Formula & Space group & Theory & Remark & net magnetic moment μ [μB per atom] \\
\hline
tetragonal MnFeCo3Ni3 intermetallic & P-4m2, no. 115 & DFT (PBEsol) & - & 1.39 \\
CsCl-type MnPd & - & DFT (PBE) & not the ground state & 2.24 \\